{"formula": "gaseous W(OH)4", "case": "name: tetrahydroxotungsten", "xc": "binary-encounter-Bethe (BEB) theory on Hartree-Fock orbitals with an ωB97M-V threshold", "remark": "not checked against measurements; Hartree-Fock's electronic state may differ from DFT's", "ionization rate constant Kiz for Maxwellian electrons at Te = 2 eV [m³/s]": 6.1e-16, "ionization rate constant Kiz for Maxwellian electrons at Te = 3 eV [m³/s]": 3.2e-15, "ionization rate constant Kiz for Maxwellian electrons at Te = 5 eV [m³/s]": 1.6e-14, "ionization rate constant Kiz for Maxwellian electrons at Te = 10 eV [m³/s]": 7.8e-14}